Compound	Symmetry	System	Functional	Remark	Result
PdCu4	I4/m	-	r2SCAN meta-GGA	-	lattice parameter along the a axis 5.773 Å; unit-cell edge length c 3.675 Å; D_calc 9.778 g/cm3; mean nearest-neighbour distance 2.533 Å; mean Cu–neighbor distance (12 nearest neighbors) 2.585 Å
Ga6Al2AsSb7	P3m1	neutral Ga vacancy (site 5 of 6), 48-atom cell	DFT (PBEsol)	doubtful: the moment doesn't fit the electron count, so bands are partly filled on this k-mesh	net spin magnetic moment per cell 0.711 Bohr magnetons; largest atomic spin magnetic moment 0.143 Bohr magnetons
PtTa2S4Se2	C2/m	2D sheet, 1 layer	r²SCAN+D3(BJ)	-	formation energy -0.89 eV/atom
MgCdSi2P4	I-4	Ga_Cd, 1 in 4	DFT (PBEsol)	-	ΔE_sub 0.46 eV
MgPtCuIn	F-43m	Co_Cu, 1 in 8	MS-B86bl	-	N(E) within ~0.4 eV of E_F 0.325 states/eV per atom; spin polarisation in the vicinity of the Fermi level -4.09 %; net spin magnetic moment per cell 1.626 Bohr magnetons; largest atomic spin magnetic moment 1.694 Bohr magnetons
Li2PbGeCl6	R3	Sb_Ge, 1 in 4	HSE06 hybrid DFT	doubtful: it includes the strain energy of another functional's geometry	ΔE_sub 1.88 eV
HfTiSe2Te2	P-3m1	neutral Se_Te, 54-atom cell	r2SCAN meta-GGA	-	N(E) within ~0.4 eV of E_F 0.437 states/eV per atom
AlGa3S4Se2	Cm	-	HSE06 hybrid DFT	doubtful: it includes the strain energy of another functional's geometry	mixing energy relative to Ga2S2Se and Al2S2Se in the I41md structure 1.037 meV/atom
Zr2Ti3Si4	P21/c	Ga_Si (next to 1 Si, 5 Ti and 3 Zr), 1 in 16	vdW-DF-C09	doubtful: it includes the strain energy of another functional's geometry	ΔE_sub 1.01 eV
tetragonal CePdAl3	-	(100) surface plane, 6.4 Å film	MS-PBEl	doubtful: it includes the strain energy of another functional's geometry	E_surf 1.45 J/m2
TiMo3Ga2C2	P3m1	(11-20) surface plane, 6.1 Å film	r2SCAN meta-GGA	-	work function Φ 3.80 eV
Au3ZnSn3	R-3	-	sX-LDA	-	N(E) within ~0.4 eV of E_F 0.359 states/eV per atom
TiV2	I4/mmm	(110) surface plane, 4.3 Å film	BEEF-vdW	-	work function Φ 4.51 eV
Ba3FeTa2O9	P-3m1	neutral Fe_Ta, 30-atom cell	HISS	-	net spin magnetic moment per cell 15 Bohr magnetons; largest atomic spin magnetic moment 4.254 Bohr magnetons
Nb4B2SnS	Amm2	-	DFT (PBEsol)	doubtful: the average over energy may be far from the value at the Fermi level itself, and can even change the other way	N(E) within ~0.4 eV of E_F 0.410 states/eV per atom
Ca6HfSe5S3	Fmm2	-	DFT (PBEsol)	-	volume per atom 25.3 A^3/atom
Ti3CuAl2	P2/m	(001) surface plane, 20.5 Å film	DFT (PBEsol)	-	E_surf 1.93 J/m2
BaAl2Si2	I4/mmm	(101) surface plane, 4.0 Å film	r2SCAN meta-GGA	-	E_vac − E_CBM 4.63 eV
Ba3SnS4	Pmm2	neutral S-on-Sn antisite, 32-atom cell	r²SCAN+SOC	-	calculated max. energy gap near E_F 1.717 eV; calculated energy gap between occupied and unoccupied states 1.717 eV
MgCdZn8Te10	P1	neutral Te vacancy (site 6 of 10), 40-atom cell, from the pure elements	MACE-MPA-0+D3(BJ) (machine-learned potential)	-	E_form 3.33 eV
Cu2Al2Se3Te	C2	Ag_Cu, 12.5% Ag	HSE06 hybrid DFT	-	lattice parameter along the a axis 12.62 Å; cell parameter along the b axis 5.775 Å; unit-cell edge length c 5.805 Å; average bond length at the dopant site (4 nearest neighbors) 2.647 Å; ΔV/V (per-atom volumes) 1.536 %
SrMg2Rh2	I4/mmm	Pb_Mg, 1 in 10	HISS	-	N(E) within ~0.4 eV of E_F 0.278 states/eV per atom
Y3InN2	P63/mmc	neutral Y_In, 36-atom cell, from the pure elements	DFT-LDA	doubtful: it includes the strain energy of another functional's geometry	E_form 1.31 eV
Hf2NbAl	P4/mmm	neutral V_Nb, 32-atom cell, from the pure elements	r2SCAN meta-GGA	-	E_form 1.24 eV
AuGa	Pnma	Ni_Au, 1 in 16	r2SCAN meta-GGA	-	ΔE_sub -0.08 eV
Al2Ge2O7	P21/m	-	HSE06 hybrid DFT	-	calculated max. energy gap near E_F 5.000 eV; calculated energy gap between occupied and unoccupied states 5.000 eV
SiGe2N4	P21/m	-	HSE06@PBE	-	calculated smallest valence-to-conduction band gap at the same k-point 4.513 eV
TiN3Cl3	P-1	S_Cl (site 2 of 3), 1 in 12	rVV10	-	net spin magnetic moment per cell 1 Bohr magnetons; largest atomic spin magnetic moment 0.557 Bohr magnetons
MgPt6Pd	Fm-3m	neutral Pt vacancy, 32-atom cell	r2SCAN meta-GGA	-	average nearest-neighbor outward relaxation at the defect site -0.048 Å; largest displacement magnitude among host-lattice atoms 0.115 Å
Au3Ag12In	P4/mmm	neutral V_Au (site 1 of 2), 32-atom cell, from the pure elements	SevenNet-0 (machine-learned potential)	-	E_form 0.85 eV
TiVO4	P21/m	P_O (site 4 of 4), 1 in 16	HSE06 hybrid DFT	-	calculated energy gap between occupied and unoccupied states 2.087 eV; net spin magnetic moment per cell 3 Bohr magnetons; largest atomic spin magnetic moment 1.015 Bohr magnetons
La4SnPbO10	P2/m	-	SCAN+rVV10	-	volume per atom 13.7 A^3/atom